Simulation summary

r²SCAN run on monoclinic Li₂CoMnF₇ (No. 12) finished: net magnetic moment = 0.27 μB per atom
HSE run on BiVBr₆, 2D form, +2% uniaxial strain along the shortest lattice vector finished: net magnetic moment = 0.25 μB per atom
GGA-PBE run on stannite Cu₂MnSnSe₄ (No. 121) finished: net magnetic moment = 0.59 μB per atom
DFT-LDA run on tetragonal Sr₂NbRuO₆ (No. 124) finished: net magnetic moment = 0.04 μB per atom
HSE03 run on trigonal Hf₃VS₈ (No. 164), +1% biaxial strain parallel to (0001) finished: net magnetic moment = 0.08 μB per atom
MS2 run on Ti3CrN (Pm-3m), at 1.5 GPa finished: net magnetic moment = 0.23 μB per atom
GGA-PBEsol run on NiO, 2D form, strained -1.5% along both in-plane axes finished: net magnetic moment = 0.50 μB per atom
r²SCAN run on monoclinic Ba₂Mn₂NiF₁₀ (No. 12) finished: net magnetic moment = 0.00 μB per atom
GGA-PBEsol run on hexagonal perovskite RbNiCl₃, -1% biaxial strain parallel to (0001) finished: net magnetic moment = 0.40 μB per atom
GGA-PBEsol run on hexagonal AgCo (No. 187) finished: net magnetic moment = 0.82 μB per atom
DFT-LDA run on rhombohedral MgNiO₂ (No. 166) finished: net magnetic moment = 0.00 μB per atom
GGA-PBE run on rhombohedral ScFeO₃ (No. 148) finished: net magnetic moment = 0.00 μB per atom